Simulation summary

Compound, System, Method, Remark, CBM depth below vacuum [eV]
ScGe2SbS5, "free-standing 2D crystal, -2% biaxial strain in its plane", HSE06, doubtful, 5.4